{"compound": "Hf9InAl2", "space_group": "P4/mmm, No. 123", "method": "DFT (r2SCAN)", "cell volume per atom [Å^3/atom]": 20.6}